Simulation summary

We ran r2SCAN+rVV10 on O on Te's site in α-GeTe (space group R3m) and found that its minimum O–Ge interatomic distance in charge state 0 is 1.85 Å and its O off-site displacement, q = 0 is 0.84 Å.